Computed values

compound	case	method	remark	result
Σ5 (210)[001] symmetric tilt grain boundary of Cu3Au-type Al₃Sc with substitutional Ti on Sc sites	0.89 solute atoms per nm²	DFT (r2SCAN)	-	minimum Ti–Al separation 2.74 Å; additional expansion perpendicular to the boundary plane vs. the clean boundary 0.01 Å
titanium at the symmetric [11̄0] tilt boundary Σ3 (112) of fcc aluminum	substituting for Al, 5.12 solute atoms per nm²	DFT (r2SCAN)	the solute changed the boundary's structure	minimum Ti–Al separation 2.73 Å; min. Ti-Ti interatomic distance, d_min 2.82 Å; additional expansion perpendicular to the boundary plane vs. the clean boundary -0.27 Å